| Crystal | Space group | Method | E_above_hull [meV/atom] | Atomization energy per atom [eV per atom] | ρ [g/cm3] | Spin-orbit-corrected formation energy per atom [eV per atom] |
|---|---|---|---|---|---|---|
| LiPuS2 | R-3m, rhombohedral | r2SCAN | 14 | 4.59 | 6.07 | -1.891 |